HSE06 predicts that TaCoSi (space group R-3m) has an elastic stiffness constant C13 of 130.8 GPa, an elastic stiffness constant C33 of 363.9 GPa, an elastic stiffness constant C44 of 115.5 GPa, a Voigt-Reuss-Hill Poisson ratio ν_VRH of 0.272, a longitudinal sound speed in the polycrystalline material of 5.890 km/s and a polycrystalline shear wave velocity of 3.296 km/s. G0W0+BSE gives monoclinic La2ScInO6 (space group No. 12) (remark: doubtful) an E_b (lowest direct exciton) of 0.495 eV, an E_X (lowest bright state) of 5.577 eV and a refractive index at 589 nm including excitonic effects of 2.178. PET-OMat-S (machine-learned potential) predicts that tetragonal OsCuC5N6O (space group No. 107) has a volume per atom of 21.7 A^3/atom. PET-MAD-S 1.6 (machine-learned potential) gives monoclinic B6P5As (space group No. 8) an E_form of -0.42 eV per atom. PBEsol predicts that rhombohedral Ni2ZrSnO6 (space group No. 146) (spins antiparallel between neighbouring (0001) planes) has a magnetization M of 0.00 μB per atom. MVS predicts that orthorhombic Mn4GaAl3 (space group No. 47) (spins antiparallel between neighbouring (010) planes) has a magnetization M of 0.00 μB per atom. HSE06 gives orthorhombic Ba2Sc2O5 (space group No. 55) (at 8 GPa) a computed E_g of 4.32 eV. WC gives monoclinic Cd2HgZnTe4 (space group No. 8) (shear strain of +3% between the [001] and [010] directions) an effective mass of electrons of 0.04 m0. SevenNet-0 (machine-learned potential) predicts that monoclinic SrP (space group No. 12) has an E_form of -0.95 eV per atom. MS-B86bl predicts that Si7C (space group Pm) (+3% biaxial strain in the (100) plane, other dimensions held) has a computed E_g of 0.00 eV. PET-OMat-S (machine-learned potential) predicts that Mg4Sn3 (space group Immm) has a lowest Γ-point phonon frequency excluding acoustic modes (imaginary reported as negative) of 20.56 cm^-1. PBEsol predicts that tetragonal Ca2TiO4 (space group No. 91) has an effective mass of electrons of 1.31 m0. HSE06 predicts that orthorhombic In3GaP2As2 (space group No. 35) has a volume per atom of 25.6 A^3/atom. HSE06 gives monoclinic Ba3Cu6SiGe2 (space group No. 15) (remark: doubtful: it includes the strain energy of another functional's geometry) an E_form of -0.29 eV per atom. r2SCAN predicts that PdCo6 (space group C2/m) has an average distance from the Co site to its 12 nearest neighbors of 2.525 Å. B1WC predicts that orthorhombic Sr2CuF6 (space group No. 64) has a maximum site-projected spin moment of 0.764 Bohr magnetons.